isolated neutral Mg–Si diatomic system, lowest electronic state found, relative to the separate atoms by scalar-relativistic Hartree-Fock (remark: not checked against measurements) -> interaction energy (2.4 Å apart) -0.616 eV
gas-phase dissociative electron attachment e⁻ + Si(CH2SiMe3)Cl3 → SiCl3⁻ + CH2SiMe3 by B2GP-PLYP-D3(BJ)//ωB97X-D3(BJ) (remark: not checked against measurements) -> thermochemical threshold energy at 0 K 1.19 eV